intermetallic Mg<sub>3</sub>Ru<sub>2</sub>Ga<sub>3</sub> (P-62m), nickel substituting for ruthenium, 1 in 6 by HSE06 -> substitutional energy 0.21 eV
SrY2O4 (Cmcm), Na substituting for Sr, 1 in 4 by MACE-MPA-0 (machine-learned potential) -> substitutional energy 3.01 eV
KNa<sub>2</sub>Cu<sub>3</sub>P<sub>2</sub> (potassium sodium copper phosphide) (R-3m), magnesium substituting for sodium, 1 in 8 by r2SCAN+D4 (remark: doubtful: it includes the strain energy of another functional's geometry) -> substitutional energy 0.89 eV
Pb<sub>6</sub>Sn<sub>2</sub>Se<sub>7</sub>Te (Pm), sulfur substituting for selenium (site 4 of 7), 1 in 14 by PET-OMat-S (machine-learned potential) -> substitutional energy 0.12 eV
2H-Ag, substitutional aluminum impurity, 1 in 36 by r²SCAN (remark: doubtful) -> substitutional energy -0.41 eV
MgAg<sub>2</sub>InF<sub>7</sub> (magnesium silver indium fluoride) (Imma), thallium substituting for indium, 1 in 4 by MACE-MPA-0 (machine-learned potential) -> substitutional energy 2.71 eV
Mo<sub>3</sub>B<sub>2</sub> (molybdenum boride) (P4/mbm), gallium substituting for molybdenum (6-fold site), 1 in 18 by r²SCAN -> substitutional energy 2.26 eV
VPd<sub>3</sub>Te<sub>8</sub> (vanadium palladium telluride) (C2/m), bromine substituting for tellurium (site 1 of 3), 1 in 24 by r²SCAN (remark: not the ground state) -> substitutional energy -0.65 eV
Zr<sub>5</sub>Si<sub>4</sub> (zirconium silicide) (P6<sub>3</sub>/mcm), arsenic substituting for silicon (13-fold site), 1 in 16 by vdW-DF-cx (remark: doubtful: it includes the strain energy of another functional's geometry) -> substitutional energy -0.71 eV
TaMoN (tantalum molybdenum nitride) (P4/nmm), tin substituting for tantalum, 1 in 8 by SevenNet-l3i5 (machine-learned potential) -> substitutional energy 3.41 eV
Li5AlS4 (P21/m), Ge substituting for Al, 1 in 4 by r2SCAN+D3(BJ)-ATM -> substitutional energy 3.56 eV
Y<sub>4</sub>SbAsSe<sub>2</sub> (P2/m), tin substituting for antimony, 1 in 4 by PBEsol -> substitutional energy 0.80 eV
alpha-cristobalite GeO<sub>2</sub>, phosphorus substituting for germanium, 1 in 8 by r2SCAN+rVV10 -> substitutional energy 0.20 eV
Cd3ZnS2Te2 (Pm), I substituting for S (next to 4 Cd), 1 in 8 by r²SCAN -> substitutional energy 1.49 eV
Sc<sub>4</sub>GaN<sub>5</sub> (scandium gallium nitride) (I4/mmm), titanium substituting for scandium (site 2 of 2), 1 in 20 by r2SCAN+rVV10 (remark: doubtful: it includes the strain energy of another functional's geometry) -> substitutional energy 0.44 eV
D88 Ti<sub>5</sub>Si<sub>3</sub>, silver substituting for silicon, 1 in 12 by HSE06 -> substitutional energy 3.35 eV